First-principles data

compound, space group, system, theory, Bader charge of the Li atom in charge state +1 [e]
rock-salt lead selenide, Fm3̄m, interstitial Li atom, r2SCAN+rVV10, 0.87